{"formula": "CaYbGe2N4", "sg": "I-4", "xc": "DFT-HSE06", "calculated energy band gap [eV]": 2.0}
{"formula": "orthorhombic Mg3Ir2Ga9", "sg": "Immm", "xc": "DFT-r2SCAN", "Fermi-level density of states g(EF) in the presence of SOC [per eV per atom]": 0.24}
{"formula": "tetragonal NaLiTl2Cl8", "sg": "I-4", "xc": "r2SCAN+rVV10", "Bader partial charge averaged over Na sites [e]": 0.89, "Bader partial charge averaged over Li sites [e]": 0.93, "Bader partial charge averaged over Tl sites [e]": 1.37, "Bader partial charge averaged over Cl sites [e]": -0.57}
{"formula": "tetragonal Tb5Tl3", "sg": "I4/mcm", "xc": "DFT-r2SCAN", "⟨V_Bader⟩(Tb) [Å^3]": 22.0, "⟨V_Bader⟩(Tl) [Å^3]": 39.5}
{"formula": "tetragonal Sc2CrRh5B2", "sg": "P4/mbm", "xc": "DFT-r2SCAN", "NN Rh–B separation [Å]": 2.16, "NN Cr–Rh separation [Å]": 2.64, "NN Sc–B separation [Å]": 2.64}
{"formula": "CaLaCo", "sg": "C2/m", "xc": "r2SCAN+rVV10", "worst-axis ρ0λ [×10⁻¹⁶ Ω m²]": 56.8}
{"formula": "tetragonal CdGaAlS4", "sg": "I-4", "xc": "DFT-r2SCAN", "electron effective mass m* [m_e]": 0.28}
{"formula": "orthorhombic SiH4Se", "sg": "Amm2", "xc": "r2SCAN+rVV10", "Si 3p orbital occupancy per atom": 2.3, "H 1s orbital occupancy per atom": 1.0, "occupied H 1s band center relative to the valence band maximum [eV]": -4.54, "Se 4p orbital occupancy per atom": 4.5, "occupied Se 4p band center relative to the valence band maximum [eV]": -1.96}
{"formula": "cubic Li6NiF8", "sg": "Fm-3m", "xc": "r2SCAN+U", "calculated lowest direct bandgap [eV]": 5.41}
{"formula": "tetragonal NbPdAl", "sg": "I4mm", "xc": "DFT-r2SCAN", "DOS at EF [per eV per atom]": 0.33}
{"formula": "orthorhombic NbCuZnIn", "sg": "Pmmm", "xc": "DFT-r2SCAN", "reflectivity for light of wavelength 450 nm [%]": 43, "reflectivity for light of wavelength 550 nm [%]": 41, "reflectivity for light of wavelength 633 nm [%]": 40, "reflectivity for light of wavelength 650 nm [%]": 40}
{"formula": "Rb3Ce2ZrS6", "sg": "C2/m", "xc": "r2SCAN+rVV10", "DOS at EF [per eV per atom]": 0.28}
{"formula": "La2Y3", "sg": "R-3m", "xc": "DFT-r2SCAN", "G-modulus [GPa]": 21.9, "Young modulus [GPa]": 53.4, "ν": 0.22, "crystal density [g/cc]": 5.15, "bulk modulus of elasticity [GPa]": 31.5, "AU": 1.5}
{"formula": "tetragonal Zr4Co3Al16", "sg": "P4/mmm", "xc": "DFT-r2SCAN", "lightness (L*)": 76, "a* value": 2, "b* value": 2, "CIELAB chroma": 3}
{"formula": "rhombohedral GaAlP2", "sg": "R3m", "xc": "DFT-r2SCAN", "Ga 4s orbital occupancy per atom": 1.0, "occupied Ga 4s band center relative to the valence band maximum [eV]": -6.96, "Ga 4p orbital occupancy per atom": 1.9, "Al 3p orbital occupancy per atom": 1.7, "P 3p orbital occupancy per atom": 3.9, "occupied P 3p band center relative to the valence band maximum [eV]": -2.73}
{"formula": "monoclinic BaCoTeO5", "sg": "C2/c", "xc": "r2SCAN+U", "Te 5p orbital occupancy per atom": 1.2, "occupied Te 5p band center relative to the valence band maximum [eV]": -6.03, "O 2p orbital occupancy per atom": 5.2, "occupied O 2p band center relative to the valence band maximum [eV]": -2.85}
{"formula": "NaBaP3O6N3H3", "sg": "C2/m", "xc": "DFT-r2SCAN", "C46 [GPa]": -0.4}
{"formula": "monoclinic Sc8As4Se3", "sg": "C2/m", "xc": "DFT-r2SCAN", "G-modulus [GPa]": 53.7, "Young modulus [GPa]": 132, "ν": 0.23, "crystal density [g/cc]": 4.65, "bulk modulus of elasticity [GPa]": 81.7, "AU": 0.45}
{"formula": "monoclinic Sc4AsSe2S", "sg": "P2/m", "xc": "DFT-r2SCAN", "⟨V_Bader⟩(Sc) [Å^3]": 11.2, "⟨V_Bader⟩(As) [Å^3]": 29.1, "⟨V_Bader⟩(Se) [Å^3]": 29.3, "⟨V_Bader⟩(S) [Å^3]": 25.6}
{"formula": "hexagonal MgMnAl9", "sg": "P6_3/mmc", "xc": "DFT-r2SCAN", "orbital-resolved DOS at EF for Mn 3d (eV⁻¹ per Mn atom)": 1.35, "orbital-resolved DOS at EF for Al 3p (eV⁻¹ per Al atom)": 0.31}
{"formula": "triclinic Ca2La3NpN6", "sg": "P-1", "xc": "DFT-r2SCAN", "magnitude of ms(Np) with SOC [μB]": 1.66, "total spin moment (SOC included) [μB per formula unit]": 1.88}
{"formula": "monoclinic AgGa2O2(PO4)", "sg": "C2/c", "xc": "DFT-r2SCAN", "Bader partial charge averaged over Ag sites [e]": 0.73, "Bader partial charge averaged over Ga sites [e]": 2.03, "Bader partial charge averaged over P sites [e]": 3.89, "Bader partial charge averaged over O sites [e]": -1.45}
{"formula": "trigonal K2PtC2", "sg": "P-3m1", "xc": "r2SCAN shifted to the HSE06 gap", "refractive index extrapolated to infinite wavelength": 2.55, "electronic contribution to the dielectric constant": 6.52, "refractive index at 589 nm": 2.75, "long-wavelength Δn": 1.554, "optical birefringence at 589 nm": 2.062, "absorption threshold for vertical transitions at α = 1 μm⁻¹ [eV]": 1.66}
{"formula": "Th2Zn17-type Th2Co17", "xc": "DFT-r2SCAN", "⟨V_Bader⟩(Th) [Å^3]": 20.0, "⟨V_Bader⟩(Co) [Å^3]": 12.0}